DFT results

Formula  Case  Theory  Remark  Result
tetragonal ZrO2 in P42/nmc with V at 12.5% of the cation sites and cation vacancies at 3.12% of the cation sites for charge neutrality  fully relaxed Zr27V4O64 supercell, one special quasi-random structure  r2SCAN+rVV10  the tetragonal cell is distorted, and is tetragonal only on average  effective coordination number of V 4.1; average first-shell bond length of V 1.758 angstrom; effective coordination number of Zr 6.4; average first-shell bond length of Zr 2.135 angstrom; effective coordination number of O 2.7; average first-shell bond length of O 2.043 angstrom
antipolar orthorhombic Hf0.5Zr0.5O2 (Pbca) with 12.5% of the cations replaced by V and 6.25% of the anions by N  fully relaxed Hf14Zr14V4O60N4 supercell, one special quasi-random structure  r2SCAN+rVV10  -  effective coordination number of V 3.6; average first-shell bond length of V 1.846 angstrom; effective coordination number of Hf 6.8; average first-shell bond length of Hf 2.130 angstrom; effective coordination number of Zr 6.8; average first-shell bond length of Zr 2.144 angstrom